DFT results

CoAgSb2 (No. 164), (10-10)-oriented surface, 13.9 Å thick layer by DFT-LDA -> work function 4.7 eV
Ru (No. 225), (110)-oriented surface, 5.3 Å thick layer by GGA-PBE -> work function 4.6 eV; vs experiment: Ru (hcp, P63/mmc): work function 4.71 eV (298 K)